First-principles data

## ordered Mg0.2Hg0.8Te (No. 82)
r2SCAN+rVV10 results
remark: no self-trapped carrier was found
hole self-trapping energy: 0.00 eV

## Ga4 Ge1 S4 (No. 205)
DFT (r2SCAN) results
remark: no self-trapped carrier was found
hole self-trapping energy: 0.00 eV

## Ag2 Ge1 S2 Te1 (No. 9)
DFT (r2SCAN) results
hole self-trapping energy: 0.08 eV
self-trapped hole (STH) level above E_v: 0.36 eV

## monoclinic silver carbonate
DFT (r2SCAN) results
remark: no self-trapped carrier was found
hole self-trapping energy: 0.00 eV

## ordered Mg0.25Zn0.75Te (No. 121)
DFT (r2SCAN) results
remark: no self-trapped carrier was found
hole self-trapping energy: 0.00 eV

## O5 Sc2 Sn1 (No. 63)
DFT (r2SCAN) results
hole self-trapping energy: 0.498 eV
self-trapped hole (STH) level above E_v: 1.63 eV

## Ce2 Nd2 O7 (No. 63)
DFT (r2SCAN) results
hole self-trapping energy: 0.45 eV
self-trapped hole (STH) level above E_v: 1.25 eV

## ZrSnO4 (P2/c)
DFT (r2SCAN) results
hole self-trapping energy: 0.731 eV
self-trapped hole (STH) level above E_v: 1.92 eV

## As1 In1 Se1 Zn1 (No. 160)
DFT (r2SCAN) results
remark: no self-trapped carrier was found
hole self-trapping energy: 0.00 eV

## potassium silver carbonate (No. 73)
r2SCAN+rVV10 results
remark: no self-trapped carrier was found
hole self-trapping energy: 0.00 eV

## Ga1 O3 Si1 (No. 88)
DFT (r2SCAN) results
hole self-trapping energy: 1.31 eV
self-trapped hole (STH) level above E_v: 3.02 eV
energy level above the VBM of a hole self-trapped on O: 0.00 eV

## AgZn3InS5 (P1)
DFT (r2SCAN) results
remark: no self-trapped carrier was found
hole self-trapping energy: 0.00 eV